Sc5AlN6 (space group C2/m), -1% biaxial strain in the (001) plane / SevenNet-l3i5 (machine-learned potential) / strain energy 3.162 meV per atom / ⟨σ_∥⟩ (tension positive) -4.637 GPa
ordered CdS₀.₅Se₀.₅ (space group P-4m2, tetragonal), ε_biax = +1.5% in the (110) plane / Stillinger-Weber (force field) / strain energy 3.767 meV per atom / ⟨σ_∥⟩ (tension positive) 1.505 GPa
In₂Al₃NP₄ (space group Cm, monoclinic), ε_biax = +2% in the (010) plane / MACE-MPA-0 (machine-learned potential) / strain energy 8.626 meV per atom / ⟨σ_∥⟩ (tension positive) 3.365 GPa
VSe₂, two-dimensional (2D) nanosheet, uniaxially strained by -1% along a shortest lattice vector / PBEsol (remark: not the ground state) / strain energy 0.919 meV per atom / in-plane uniaxial stress (+ tensile, − compressive) -0.821 N/m
ZrAs₂ (space group Pnma, orthorhombic), +6.75% [100]/[010] shear strain / PET-MAD-S 1.6 (machine-learned potential) / strain energy 23.76 meV per atom / τ_shear 5.825 GPa
CdZn2S3 (space group Imm2), +1% biaxial strain in the (100) plane, other dimensions held / Stillinger-Weber (force field) / strain energy 1.977 meV per atom / ⟨σ_∥⟩ (tension positive) 1.448 GPa
TiRuO₃ (space group R3c, rhombohedral), ε_biax = -2% in the (0001) plane / MACE-MPA-0 (machine-learned potential) / strain energy 4.649 meV per atom / ⟨σ_∥⟩ (tension positive) -3.632 GPa
Pt₆GeSi₂ (space group P31m, trigonal), ε_biax = +2.25% in the (0001) plane / PET-MAD-S 1.6 (machine-learned potential) / strain energy 5.839 meV per atom / ⟨σ_∥⟩ (tension positive) 2.727 GPa
ordered In₀.₇₅Ga₀.₂₅Se₀.₆₂₅S₀.₃₇₅ (space group Pm, monoclinic), (001) biaxial strain, ε_∥ = -2.4%, ε_⊥ = 0 / PET-OMat-S+D3(BJ) (machine-learned potential) / strain energy 9.804 meV per atom / ⟨σ_∥⟩ (tension positive) -2.541 GPa
B3 AlP, ε_biax = -2% in the (001) plane / r2SCAN / strain energy 7.458 meV per atom / ⟨σ_∥⟩ (tension positive) -2.963 GPa
In₃P₂As (space group P3m1, trigonal), (0001) biaxial strain, ε_∥ = +2%, ε_⊥ = 0 / PBE+D3 / strain energy 8.863 meV per atom / ⟨σ_∥⟩ (tension positive) 2.527 GPa
ordered In₀.₅Ga₀.₅N (space group Pmn2₁, orthorhombic), (001) biaxial strain, ε_∥ = +2%, ε_⊥ = 0 / PET-OMat-S (machine-learned potential) / strain energy 11.40 meV per atom / ⟨σ_∥⟩ (tension positive) 6.298 GPa